TASK gives CoPtO2 in R-3m (remark: not checked against measurements) a product ρλ of resistivity and mean free path (constant mean free path, along a) of 14.9 ×10⁻¹⁶ Ω m², a product ρλ of resistivity and mean free path (constant mean free path, along c) of 48900 ×10⁻¹⁶ Ω m² and a product ρλ of resistivity and mean free path (constant mean free path, averaged over directions) of 22.4 ×10⁻¹⁶ Ω m². PBEsol gives GeLuPd in Imm2 (r2SCAN structure, axes a < c < b) a product ρλ of resistivity and mean free path (constant mean free path, along a) of 15.0 ×10⁻¹⁶ Ω m², a product ρλ of resistivity and mean free path (constant mean free path, along b) of 46.9 ×10⁻¹⁶ Ω m², a product ρλ of resistivity and mean free path (constant mean free path, along c) of 41.5 ×10⁻¹⁶ Ω m² and a product ρλ of resistivity and mean free path (constant mean free path, from the conductivity's mean over directions) of 26.8 ×10⁻¹⁶ Ω m². TASK predicts that C$_{4}$OsSc$_{3}$ in Immm (remark: not checked against measurements; the lattice has imaginary phonons at 295 K in one or more functionals) has a product ρλ of resistivity and mean free path (constant mean free path, along a) of 30.3 ×10⁻¹⁶ Ω m², a product ρλ of resistivity and mean free path (constant mean free path, along b) of 8.55 ×10⁻¹⁶ Ω m², a product ρλ of resistivity and mean free path (constant mean free path, along c) of 61.6 ×10⁻¹⁶ Ω m² and a product ρλ of resistivity and mean free path (constant mean free path, averaged over directions) of 18.1 ×10⁻¹⁶ Ω m².